GaN, O_{i}, charge -2 / HSE06 / O-Ga bond length (3 nearest Ga atoms) 1.88 Å / k_stretch(O–Ga) for the 3 nearest Ga atoms 9.4 eV/Å² / O-N bond length (3 nearest N atoms) 2.36 Å / k_stretch(O–N) for the 3 nearest N atoms 8.2 eV/Å² / 4th to 6th shortest O–N interatomic distance 2.49 Å / O–N stretching force constant for the 4th to 6th nearest N atoms 6.3 eV/Å²